Simulation summary

Q: What does r2SCAN meta-GGA give for substitutional Ru on the Bi site (Ru(Bi)) in orthorhombic SrBi₂Ta₂O₉ (Cmc2₁, #36)?
A: The Bader charge of the Ru atom (defect charge +5) is 2.34 e, the Bader charge of the Ru atom (defect charge +4) is 2.28 e, the Bader charge of the Ru atom (defect charge +2) is 2.05 e, the Bader charge of the Ru atom (defect charge +1) is 1.83 e, the Bader charge of the Ru atom (defect charge 0) is 1.56 e and the Bader charge of the Ru atom (defect charge -1) is 1.20 e.

Task: estimate the r2SCAN meta-GGA result for Ru at an interstitial site (Ruᵢ) in ordered In₀.₂₅Al₀.₇₅As (P-43m, #215) (atomically ordered alloy).
Answer: Bader charge of the Ru atom (defect charge +2) -0.25 e, Bader charge of the Ru atom (defect charge +1) -0.42 e, Bader charge of the Ru atom (defect charge 0) -0.58 e and Bader charge of the Ru atom (defect charge -2) -1.52 e

Task: estimate the r2SCAN meta-GGA result for Ru on the Dy site in C-type Dy2O3 (lattice site of multiplicity 8 and Wyckoff letter a, bonded to 6 O, bond lengths averaging 2.28 Å).
Answer: Bader charge of the Ru atom (defect charge -3) 0.15 e